We ran GGA-PBEsol on copper incorporated on the aluminum sublattice at the Σ5 (210) symmetric tilt grain boundary about [001] in CsCl-type NiAl (1.36 solute atoms per nm²) (remark: not checked against measurements) and found that its most-stable-site segregation energy, bulk NiAl same-site reference, negative when bound is -0.08 eV.

We ran rev-vdW-DF2//r2SCAN+rVV10 on a reconstructed α-cristobalite SiO2(101) with NH2, after adsorbing 3.7 HF per nm² (1.63 nm² cell) (remark: the surface is metastable, as it has a lower form) and found that its vacuum potential energy step change from the unmodified surface, relative to the deep-slab potential is 0.38 eV.